DFT results

Crystal	Symmetry	Theory	Remark	Energy relative to the composition-weighted average of HfTeHI and HfSeHI in their R3m forms [meV per atom]
Hf3TeSe2H3I3	Cm	DFT (r2SCAN)	doubtful: it includes the strain energy of another functional's geometry	0.522